crystal & symmetry & functional & remark & result \\
\hline
Cd4HgTe2Se3 & Cm, no. 8 & Stillinger-Weber (force field) & - & G_VRH 23.49 GPa; Hill-averaged Young's modulus 60.65 GPa; max. Γ phonon freq. (computed cell) 242.4 cm^-1; ΔE_mix vs. Imm2 Cd4HgTe5 and Imm2 Cd4HgSe5 15.94 meV atom⁻¹; Poisson's ratio (Voigt–Reuss–Hill average) 0.291; longitudinal wave velocity of the polycrystalline aggregate 3.557 km s⁻¹ \\
Cu6AsPS8 & Pm & PET-OMat-S (machine-learned potential) & - & G_VRH 32.94 GPa; Hill-averaged Young's modulus 85.93 GPa; max. Γ phonon freq. (computed cell) 440.9 cm^-1; ΔE_mix vs. Pmn21 Cu3PS4 and Pmn21 Cu3AsS4 3.069 meV atom⁻¹ \\
Ga5As4Sb & R3m, no. 160 & PBE & - & G_VRH 32.73 GPa; Hill-averaged Young's modulus 82.20 GPa; elastic constant C11 102.3 GPa; elastic constant C12 40.34 GPa; elastic constant C13 25.23 GPa; elastic constant C33 118.5 GPa \\
InAlSe3 & R32, no. 155 & LDA & - & G_VRH 27.90 GPa; Hill-averaged Young's modulus 74.45 GPa; elastic constant C11 121.6 GPa; elastic constant C12 63.96 GPa; elastic constant C13 46.55 GPa; elastic constant C33 118.8 GPa \\
TaNbN2 & Amm2 & PET-OMat-S (machine-learned potential) & - & G_VRH 218.5 GPa; Hill-averaged Young's modulus 537.5 GPa; Poisson's ratio (Voigt–Reuss–Hill average) 0.230; longitudinal wave velocity of the polycrystalline aggregate 7.405 km s⁻¹; transverse sound velocity vt of the polycrystalline aggregate 4.386 km s⁻¹; θD^el 649.8 K \\
In2PSb & P3m1, no. 156 & PBE & doubtful & G_VRH 21.84 GPa; Hill-averaged Young's modulus 56.34 GPa; elastic constant C11 74.55 GPa; elastic constant C12 33.04 GPa; elastic constant C13 23.44 GPa; elastic constant C33 92.94 GPa \\
HfTi3Si8 & C222, no. 21 & PET-OMat-S (machine-learned potential) & - & G_VRH 98.83 GPa; Hill-averaged Young's modulus 238.3 GPa; max. Γ phonon freq. (computed cell) 406.4 cm^-1; ΔE_mix vs. Fddd TiSi2 and Fddd HfSi2 14.25 meV atom⁻¹ \\
Sc3InN4 & Pm-3m, no. 221 & LDA & - & G_VRH 149.4 GPa; Hill-averaged Young's modulus 364.6 GPa; ΔE_mix vs. Fm-3m ScN and Fm-3m InN 65.37 meV atom⁻¹; Poisson's ratio (Voigt–Reuss–Hill average) 0.220; longitudinal wave velocity of the polycrystalline aggregate 8.626 km s⁻¹; transverse sound velocity vt of the polycrystalline aggregate 5.166 km s⁻¹ \\
Bi2Sb2Se3Te3 & Pm & PET-MAD-S 1.6+D3(BJ) (machine-learned potential) & - & G_VRH 17.96 GPa; Hill-averaged Young's modulus 45.76 GPa; Poisson's ratio (Voigt–Reuss–Hill average) 0.274 \\
Nb2VCN2 & I4/mmm, no. 139 & PET-OMat-S (machine-learned potential) & - & G_VRH 130.0 GPa; Hill-averaged Young's modulus 334.6 GPa; elastic constant C11 484.3 GPa; elastic constant C12 270.7 GPa; elastic constant C13 116.5 GPa; elastic constant C33 422.1 GPa \\
TaNb4N5 & I4/m, no. 87 & PET-MAD-S 1.6 (machine-learned potential) & - & G_VRH 109.4 GPa; Hill-averaged Young's modulus 288.7 GPa; elastic constant C11 452.2 GPa; elastic constant C12 201.6 GPa; elastic constant C13 116.8 GPa; elastic constant C33 626.0 GPa \\
TiCl4 & P2/c & PBE+D3(BJ) & - & G_VRH 6.86 GPa; Hill-averaged Young's modulus 17.35 GPa \\
Y2TaNbO8 & P1, no. 1 & SevenNet-0 (machine-learned potential) & - & G_VRH 67.44 GPa; Hill-averaged Young's modulus 176.1 GPa; max. Γ phonon freq. (computed cell) 747.2 cm^-1; ΔE_mix vs. P21 YNbO4 and P21 YTaO4 0.613 meV atom⁻¹ \\
LaSiGeTaO8 & I-4m2, no. 119 & MACE-MPA-0+D3(BJ) (machine-learned potential) & - & G_VRH 80.25 GPa; Hill-averaged Young's modulus 212.1 GPa; elastic constant C11 359.2 GPa; elastic constant C12 73.89 GPa; elastic constant C13 138.0 GPa; elastic constant C33 372.4 GPa \\
InGa4As4P & I-4, no. 82 & GFN1-xTB (tight binding) & - & G_VRH 29.06 GPa; Hill-averaged Young's modulus 75.46 GPa; elastic constant C11 95.12 GPa; elastic constant C12 42.53 GPa; elastic constant C13 48.91 GPa; elastic constant C33 90.38 GPa \\
SiGe7 & P-43m, no. 215 & Tersoff (force field) & - & G_VRH 57.68 GPa; Hill-averaged Young's modulus 138.9 GPa; enthalpy of mixing ΔH_mix with respect to pure Fd-3m silicon and Fd-3m germanium 3.595 meV atom⁻¹; Poisson's ratio (Voigt–Reuss–Hill average) 0.204; HV (empirical estimate) 8.709 GPa; longitudinal wave velocity of the polycrystalline aggregate 5.572 km s⁻¹ \\
TiIrSi2 & Pmc2_1, no. 26 & MACE-MPA-0 (machine-learned potential) & - & G_VRH 38.99 GPa; Hill-averaged Young's modulus 108.5 GPa \\
Hf2TaNbTi4O16 & Imm2, no. 44 & MACE-MPA-0 (machine-learned potential) & - & G_VRH 82.18 GPa; Hill-averaged Young's modulus 214.1 GPa; max. Γ phonon freq. (computed cell) 726.6 cm^-1; ΔE_mix vs. Cmm2 HfNbTi2O8 and Cmm2 HfTaTi2O8 -0.548 meV atom⁻¹; Poisson's ratio (Voigt–Reuss–Hill average) 0.303; longitudinal wave velocity of the polycrystalline aggregate 6.737 km s⁻¹ \\
In4AsPN2 & P-42m, no. 111 & r2SCAN+rVV10 & - & G_VRH 34.69 GPa; Hill-averaged Young's modulus 92.49 GPa; ΔE_mix vs. P-43m In4AsP3 and P-43m In4AsN3 61.57 meV atom⁻¹; Poisson's ratio (Voigt–Reuss–Hill average) 0.333; HV (empirical estimate) 5.237 GPa; longitudinal wave velocity of the polycrystalline aggregate 4.818 km s⁻¹ \\
Na2SrCdSb2 & Pmc21 & PBEsol & - & G_VRH 15.46 GPa; Hill-averaged Young's modulus 39.85 GPa; Poisson's ratio (Voigt–Reuss–Hill average) 0.289; longitudinal wave velocity of the polycrystalline aggregate 3.324 km s⁻¹; transverse sound velocity vt of the polycrystalline aggregate 1.811 km s⁻¹; θD^el 196.3 K \\
Ge3Si7 & Imm2, no. 44 & PET-OMat-S (machine-learned potential) & - & G_VRH 56.62 GPa; Hill-averaged Young's modulus 136.5 GPa \\
Cd2Hg3Se2Te3 & Imm2 & Stillinger-Weber (force field) & - & G_VRH 18.65 GPa; Hill-averaged Young's modulus 49.28 GPa; Poisson's ratio (Voigt–Reuss–Hill average) 0.321; longitudinal wave velocity of the polycrystalline aggregate 3.127 km s⁻¹; transverse sound velocity vt of the polycrystalline aggregate 1.605 km s⁻¹; θD^el 169.7 K \\
Hf4TiCrC2N4 & Amm2, no. 38 & PET-OMat-S (machine-learned potential) & - & G_VRH 154.7 GPa; Hill-averaged Young's modulus 381.0 GPa; max. Γ phonon freq. (computed cell) 637.5 cm^-1; ΔE_mix vs. I4mm Hf2TiCN2 and I4mm Hf2CrCN2 8.991 meV atom⁻¹; Poisson's ratio (Voigt–Reuss–Hill average) 0.231; longitudinal wave velocity of the polycrystalline aggregate 6.363 km s⁻¹ \\
W2MoGeSi5 & Cm, no. 8 & PET-OMat-S (machine-learned potential) & - & G_VRH 151.0 GPa; Hill-averaged Young's modulus 362.8 GPa \\